First-principles data

Within r2SCAN on r2SCAN+rVV10 geometries, a surface Ir atom (bonded to 9 Ir, and to Cl and Si of the adsorbate; 0.1 Å above the adsorbate-free surface's top heavy atom) beside intact adsorbed SiCl2 on uncovered (111) face of iridium (coverage 0.98 per nm²) (remark: at best metastable, as a reacted form is lower) is found to have a Bader charge of Ir (ground state) of 0.04 e and a Bader charge of Ir (with the core hole, counting its charge) of -0.11 e.